Calculations on the gas-phase reaction SiMe3(OSiH3) → SiMe2(OSiH3) + Me with PBE0-D3(BJ) yield a reaction enthalpy for bond cleavage at 298 K of 379.6 kJ/mol and a reaction entropy at 298 K and 1 bar of 170 J/(mol K).
With ωB97M-V//PBE0-D3(BJ), we obtain for the gas-phase reaction TaHCl4 → TaHCl3 + Cl a reaction enthalpy for bond cleavage at 298 K of 376.4 kJ/mol, a Gibbs free energy of reaction at 298 K and 1 bar of 332 kJ/mol, a Gibbs free energy of reaction at 500 K and 1 bar of 301 kJ/mol and a Gibbs free energy of reaction at 700 K and 1 bar of 271 kJ/mol.